Computed values

formula; symmetry; method; remark; result
BaPb₂Br₅Cl; Cm; SCAN+rVV10; doubtful; directionally averaged hole effective mass (harmonic mean) 3.387 mₑ
Pb₃MgSnTe₅; R3m; PET-OMAD-S (machine-learned potential); -; ΔHf -0.44 eV atom⁻¹